Simulation summary

compound	symmetry	theory	result
BaGaGe	No. 187	r2SCAN	unscreened plasma energy of free electrons 3.82 eV; least unscreened plasma energy over polarisations 2.32 eV; lowest plasmon 11.44 eV; sunlight absorbed by an opaque piece 57 %; daylight through a 10 nm film 29 %; width of hyperbolic range 0.22 eV
Ca2RhGe2	P4/mbm	r2SCAN	unscreened plasma energy of free electrons 2.68 eV; least unscreened plasma energy over polarisations 2.56 eV; lowest plasmon 14.54 eV; sunlight absorbed by an opaque piece 52 %; daylight through a 10 nm film 23 %; width of hyperbolic range 0.00 eV
Ca6Si2Sb	Immm	r2SCAN	unscreened plasma energy of free electrons 0.95 eV; lowest plasmon 12.09 eV; sunlight absorbed by an opaque piece 59 %; daylight through a 10 nm film 37 %; width of hyperbolic range 0.00 eV; mean interband ε2 from 800 to 2500 nm 9.8
Y2CuIn	P4/mmm	r2SCAN	unscreened plasma energy of free electrons 3.99 eV; least unscreened plasma energy over polarisations 3.79 eV; lowest plasmon 12.37 eV; sunlight absorbed by an opaque piece 47 %; daylight through a 10 nm film 27 %; width of hyperbolic range 0.00 eV
HoPdGa	No. 62	r2SCAN	unscreened plasma energy of free electrons 4.00 eV; least unscreened plasma energy over polarisations 3.20 eV; lowest plasmon 13.59 eV; plasmonic quality −ε1/ε2 at 633 nm 0.48; sunlight absorbed by an opaque piece 39 %; daylight through a 10 nm film 36 %
La2RuZn3	No. 166	r2SCAN	unscreened plasma energy of free electrons 4.24 eV; least unscreened plasma energy over polarisations 3.64 eV; lowest plasmon 12.08 eV; plasmonic quality −ε1/ε2 at 633 nm 0.15; sunlight absorbed by an opaque piece 36 %; daylight through a 10 nm film 19 %
V4Re	No. 166	r2SCAN	unscreened plasma energy of free electrons 5.62 eV; least unscreened plasma energy over polarisations 5.32 eV; lowest plasmon 10.76 eV; sunlight absorbed by an opaque piece 37 %; daylight through a 10 nm film 17 %; width of hyperbolic range 0.00 eV
Mg6CrVO8	P4/mmm	r²SCAN+U	unscreened plasma energy of free electrons 1.68 eV; least unscreened plasma energy over polarisations 0.20 eV; lowest plasmon 1.34 eV; width of clear window above plasmon 2.92 eV; sunlight absorbed by an opaque piece 83 %; daylight through a 10 nm film 97 %
Ti3FeCo2	No. 123	r2SCAN	unscreened plasma energy of free electrons 4.47 eV; least unscreened plasma energy over polarisations 4.22 eV; lowest plasmon 15.85 eV; sunlight absorbed by an opaque piece 47 %; daylight through a 10 nm film 19 %; width of hyperbolic range 0.00 eV
Pr2MoC2	No. 136	r2SCAN	unscreened plasma energy of free electrons 2.11 eV; least unscreened plasma energy over polarisations 1.19 eV; lowest plasmon 14.08 eV; sunlight absorbed by an opaque piece 48 %; daylight through a 10 nm film 30 %; width of hyperbolic range 0.00 eV
BaMg2AuIn	I4mm	r2SCAN	unscreened plasma energy of free electrons 4.84 eV; least unscreened plasma energy over polarisations 4.61 eV; lowest plasmon 9.63 eV; plasmonic quality −ε1/ε2 at 633 nm 0.51; sunlight absorbed by an opaque piece 33 %; daylight through a 10 nm film 32 %
CePd2P2	I4/mmm	r2SCAN	unscreened plasma energy of free electrons 3.83 eV; least unscreened plasma energy over polarisations 3.69 eV; lowest plasmon 16.24 eV; sunlight absorbed by an opaque piece 50 %; daylight through a 10 nm film 31 %; width of hyperbolic range 0.00 eV
Sr2Pd3Ge	R-3m	r2SCAN	unscreened plasma energy of free electrons 4.22 eV; least unscreened plasma energy over polarisations 3.57 eV; lowest plasmon 11.17 eV; plasmonic quality −ε1/ε2 at 633 nm 0.43; sunlight absorbed by an opaque piece 41 %; daylight through a 10 nm film 37 %
Ti3NbGa2N2	No. 156	r2SCAN	unscreened plasma energy of free electrons 3.64 eV; least unscreened plasma energy over polarisations 2.45 eV; lowest plasmon 15.98 eV; sunlight absorbed by an opaque piece 45 %; daylight through a 10 nm film 18 %; width of hyperbolic range 0.00 eV
Sc2IrPdGa4	No. 38	r2SCAN	unscreened plasma energy of free electrons 4.36 eV; least unscreened plasma energy over polarisations 3.74 eV; lowest plasmon 14.61 eV; plasmonic quality −ε1/ε2 at 633 nm 0.14; sunlight absorbed by an opaque piece 43 %; daylight through a 10 nm film 30 %
BaHg2	P6/mmm	r2SCAN	unscreened plasma energy of free electrons 4.15 eV; least unscreened plasma energy over polarisations 4.01 eV; lowest plasmon 6.44 eV; plasmonic quality −ε1/ε2 at 633 nm 0.61; sunlight absorbed by an opaque piece 40 %; daylight through a 10 nm film 43 %
La6PTe3S2	No. 12	r²SCAN+rVV10	unscreened plasma energy of free electrons 2.58 eV; least unscreened plasma energy over polarisations 1.76 eV; lowest plasmon 1.88 eV; width of clear window above plasmon 0.00 eV; sunlight absorbed by an opaque piece 55 %; daylight through a 10 nm film 75 %
NbNi6Zn	No. 123	r2SCAN	unscreened plasma energy of free electrons 2.71 eV; least unscreened plasma energy over polarisations 2.25 eV; lowest plasmon 13.26 eV; plasmonic quality −ε1/ε2 at 633 nm 0.34; sunlight absorbed by an opaque piece 35 %; daylight through a 10 nm film 14 %
LaIrGeSi	Cmcm	r2SCAN	unscreened plasma energy of free electrons 4.60 eV; least unscreened plasma energy over polarisations 2.73 eV; lowest plasmon 15.55 eV; sunlight absorbed by an opaque piece 45 %; daylight through a 10 nm film 32 %; width of hyperbolic range 0.00 eV
Y3Mg3CuGaAl	P-6	r2SCAN	unscreened plasma energy of free electrons 3.04 eV; least unscreened plasma energy over polarisations 1.85 eV; lowest plasmon 12.68 eV; plasmonic quality −ε1/ε2 at 633 nm 0.33; sunlight absorbed by an opaque piece 39 %; daylight through a 10 nm film 25 %
Pd8AuSn6	No. 148	r2SCAN	unscreened plasma energy of free electrons 5.44 eV; least unscreened plasma energy over polarisations 5.17 eV; lowest plasmon 12.00 eV; plasmonic quality −ε1/ε2 at 633 nm 0.69; sunlight absorbed by an opaque piece 30 %; daylight through a 10 nm film 32 %
Mo2Ni5Pt2	No. 12	r2SCAN	unscreened plasma energy of free electrons 2.91 eV; least unscreened plasma energy over polarisations 2.29 eV; lowest plasmon 21.59 eV; plasmonic quality −ε1/ε2 at 633 nm 0.10; sunlight absorbed by an opaque piece 32 %; daylight through a 10 nm film 9 %
Ti3RhN	No. 221	r2SCAN	unscreened plasma energy of free electrons 4.32 eV; lowest plasmon 12.35 eV; sunlight absorbed by an opaque piece 45 %; daylight through a 10 nm film 21 %; mean interband ε2 from 800 to 2500 nm 26
ZrGa3Al2	No. 65	r2SCAN	unscreened plasma energy of free electrons 5.61 eV; least unscreened plasma energy over polarisations 4.99 eV; lowest plasmon 15.26 eV; plasmonic quality −ε1/ε2 at 633 nm 0.18; sunlight absorbed by an opaque piece 32 %; daylight through a 10 nm film 14 %
YAg2Sn2	P4/nmm	r2SCAN	unscreened plasma energy of free electrons 4.12 eV; least unscreened plasma energy over polarisations 1.66 eV; lowest plasmon 12.32 eV; plasmonic quality −ε1/ε2 at 633 nm 0.10; sunlight absorbed by an opaque piece 40 %; daylight through a 10 nm film 20 %
La2Ir4GaSn3	No. 115	r2SCAN	unscreened plasma energy of free electrons 3.59 eV; least unscreened plasma energy over polarisations 2.53 eV; lowest plasmon 14.19 eV; sunlight absorbed by an opaque piece 45 %; daylight through a 10 nm film 27 %; width of hyperbolic range 0.00 eV
La2Rh2Ir5	No. 166	r2SCAN	unscreened plasma energy of free electrons 3.27 eV; least unscreened plasma energy over polarisations 2.47 eV; plasmonic quality −ε1/ε2 at 633 nm 0.29; sunlight absorbed by an opaque piece 34 %; daylight through a 10 nm film 15 %; width of hyperbolic range 0.00 eV
Ca3Au	No. 63	r2SCAN	unscreened plasma energy of free electrons 3.66 eV; least unscreened plasma energy over polarisations 3.25 eV; lowest plasmon 3.91 eV; width of clear window above plasmon 0.00 eV; plasmonic quality −ε1/ε2 at 633 nm 1.1; sunlight absorbed by an opaque piece 28 %
La3Pd2Cu	P4/mmm	r2SCAN	unscreened plasma energy of free electrons 4.29 eV; least unscreened plasma energy over polarisations 3.77 eV; lowest plasmon 10.72 eV; sunlight absorbed by an opaque piece 44 %; daylight through a 10 nm film 27 %; width of hyperbolic range 0.00 eV
Sc6Ni5Pd	No. 65	r2SCAN	unscreened plasma energy of free electrons 6.10 eV; least unscreened plasma energy over polarisations 6.01 eV; lowest plasmon 13.00 eV; plasmonic quality −ε1/ε2 at 633 nm 0.21; sunlight absorbed by an opaque piece 40 %; daylight through a 10 nm film 49 %
CaYAl	No. 194	r2SCAN	unscreened plasma energy of free electrons 1.66 eV; least unscreened plasma energy over polarisations 1.48 eV; lowest plasmon 5.65 eV; plasmonic quality −ε1/ε2 at 633 nm 0.39; sunlight absorbed by an opaque piece 44 %; daylight through a 10 nm film 35 %
Cu5Zn2Al2	No. 12	r2SCAN	unscreened plasma energy of free electrons 7.84 eV; least unscreened plasma energy over polarisations 6.78 eV; lowest plasmon 15.23 eV; plasmonic quality −ε1/ε2 at 633 nm 0.45; sunlight absorbed by an opaque piece 28 %; daylight through a 10 nm film 24 %